Within transition-state theory on ωB97M-V//r²SCAN+rVV10, the reaction O-AlMe(OiPr)* + H → O-Al(OiPr)* + CH4 (ligand's removal by a hydrogen atom; following O-H* + AlMe2(OiPr) → O-AlMe(OiPr)* + CH4; the grafted Al is bonded to one O and one OH of the surface) on α-cristobalite SiO₂(101) with single silanols (one OH per surface Si) at 4.9 per nm² (lateral cell area of 1.63 nm²) (remark: not checked against measurements) is found to have a log10 of the reaction rate per free site in s⁻¹ from the gas at 1 Torr and 100 °C of -11.4, a log10 of the reaction rate per free site in s⁻¹ from the gas at 1 Torr and 200 °C of -8.1, a log10 of the reaction rate per free site in s⁻¹ from the gas at 1 Torr and 300 °C of -6.0 and a log10 of the reaction rate per free site in s⁻¹ from the gas at 1 Torr and 400 °C of -4.5.
Within rev-vdW-DF2, CN adsorbed on Al-terminated θ-CuAl₂(001) (lateral cell area: 1.46 nm²) (remark: the surface itself rearranges; at best metastable in rev-vdW-DF2; lies above a mixture of thinner and denser layers in rev-vdW-DF2; may be far too high, as forms that rebuild the surface were set aside) is found to have a WF at 11.6 per nm² of 7.51 eV and a mean Bader charge per adsorbate at 11.6 per nm² of -1.33 e.
Within rev-vdW-DF2, Mo(CO)5 adsorbed on Mo(110) is found to have a net charge of the adsorbed species by Bader analysis of -3.55 e, a work function shift on adsorption at 1 adsorbate per 1.75 nm² of 0.31 eV and a highest-frequency harmonic mode of the adsorbate of 2005 cm⁻¹.
the formation of the CO⁺/RuH₂(CO)₂⁻ ion pair in electron collisions with free RuH₂(CO)₃ molecules was studied in ωB97M-V//ωB97X-D3(BJ) (remark: not checked against measurements), where its thermodynamic threshold energy at 0 K equals 14.29 eV.
Within DFT-HSE06, ZrO₂:Nd (Pca2₁, 12.5% cation-site substitution, 3.12% of O sites vacant for charge balance) (relaxed lattice parameters and positions (zero stress), one Zr₂₈Nd₄O₆₂ SQS, no configurational averaging) (remark: not checked against measurements; the polar phase is strongly distorted) is found to have an isotropic aggregate bulk modulus, (KV + KR)/2 of 183 GPa and a Hill-averaged shear modulus of 83 GPa.
Co diffusion in the fcc Cu matrix, away from grain boundaries was studied in DFT-r2SCAN (remark: this method missed its lab check), where its migration barrier of the Co_Cu–V_Cu complex equals 0.83 eV.
Within LAK on r²SCAN geometries, an O atom (bonded to 3 In and 1 Zn; to 2 In, 1 Ga and 1 Zn without the defect; 3.37 Å from the defect) at interstitial H (charge +1; as a hydroxyl; nearest metals Zn at 2.4 Å, Zn at 2.4 Å, In at 2.7 Å, In at 2.8 Å and In at 2.8 Å) in amorphous indium gallium zinc oxide with an atomic ratio of In:Ga:Zn = 2:1:3 (remark: such values missed their lab check; a learned potential made the glass) is found to have a ¹⁷O quadrupolar coupling constant C_Q of 1.31 MHz.
the gas-phase dissociative electron attachment e⁻ + ZnCl(OiPr) → Zn(OiPr)⁻ + Cl was studied in CCSD(T)//ωB97X-D3(BJ) (remark: not checked against measurements), where its thermodynamic threshold energy at 0 K equals 2.81 eV.